DFT results

crystal  space group  theory  Fermi-level DOS projected onto Sc 3d orbitals (per eV per Sc atom)
monoclinic MgSc5  Cm, monoclinic  DFT-r2SCAN  0.92